{"compound": "triclinic C12H11NO2S2", "space_group": "P-1", "method": "r2SCAN+rVV10 shifted to the HSE06 gap", "index of refraction at 589 nm for light polarized 36° from the c-axis": 1.59, "n (λ = 589 nm, E at 36° to b)": 1.99, "589 nm refractive index along an indicatrix axis inclined at 33° to a": 2.29}
{"compound": "monoclinic PuLiCsCl5", "space_group": "C2/c", "method": "r2SCAN+rVV10 shifted to the HSE06 gap", "589 nm refractive index along an indicatrix axis inclined at 15° to a": 1.62, "index of refraction at 589 nm for light polarized 35° from the c-axis": 1.64, "real part of the refractive index for E ∥ b at 589 nm": 1.64}
{"compound": "monoclinic FeAsP", "space_group": "P2/m", "method": "r2SCAN shifted to the HSE06 gap", "real part of the refractive index for E ∥ b at 589 nm": 4.41, "589 nm refractive index along an indicatrix axis inclined at 8° to a": 4.69, "refractive index n for 589 nm light polarised almost normal to the a–b plane": 5.11}
{"compound": "orthorhombic C4H7N2O3PZn", "space_group": "P212121", "method": "r2SCAN+rVV10 shifted to the HSE06 gap", "refractive index along the a axis at 589 nm": 1.69, "real part of the refractive index for E ∥ b at 589 nm": 1.74, "n (E ∥ c, λ = 589 nm)": 1.61}
{"compound": "hexagonal MoMnSe4", "space_group": "P-6m2", "method": "r2SCAN+rVV10 shifted to the HSE06 gap", "no(589 nm)": 4.54, "n (E ∥ c, λ = 589 nm)": 3.68}
{"compound": "tetragonal ZrTlCs2OF5", "space_group": "I4mm", "method": "r2SCAN shifted to the HSE06 gap + spin-orbit coupling", "no(589 nm)": 1.65, "n (E ∥ c, λ = 589 nm)": 1.77}
{"compound": "monoclinic SnUNa2Cl8", "space_group": "P2/m", "method": "r2SCAN+U shifted to the HSE06 gap", "589 nm refractive index along an indicatrix axis inclined at 37° to a": 1.76, "index of refraction at 589 nm for light polarized 39° from the c-axis": 1.86, "real part of the refractive index for E ∥ b at 589 nm": 1.90}
{"compound": "Rb4NpPu3O8", "space_group": "R-3m", "method": "r2SCAN shifted to the HSE06 gap", "no(589 nm)": 2.84, "n (E ∥ c, λ = 589 nm)": 2.17}